First-principles data

ZrSe (Cmcm); SevenNet-0 (machine-learned potential); ΔE$_f$: -1.20 eV per atom
LaSc3GaN5 (R3m); r²SCAN; ΔE$_f$: -1.51 eV per atom